Computed values

According to non-SCC DFTB (tight binding), the (100) surface of stishovite (SiO2) in P42/mnm (6.3 Å film) has a surface energy σ of 0.87 J/m^2. In experiments on SiO2 (amorphous, fused silica), the mean surface energy is 0.3 J/m² (approximate, solid-vapour).
At the rSCAN level, Co substituting for Ru (next to 6 Ge, 6 Ru and 1 Si) in Ru4Ge3Si in R3 (1 in 16) (remark: doubtful: the moment doesn't fit the electron count, so bands are partly filled on this k-mesh) shows a total magnetization of the cell of 1.559 μB and a highest spin magnetic moment among all atomic sites of 1.319 μB.
At the PBEsol level, a sheet of ZrBr in R-3m (1 layer) (remark: doubtful) shows a WF of 3.52 eV.
At the PBEsol level, Nb2Ta2SiN2 in No. 22 shows a DOS within ~0.4 eV of EF of 0.504 states/eV per atom.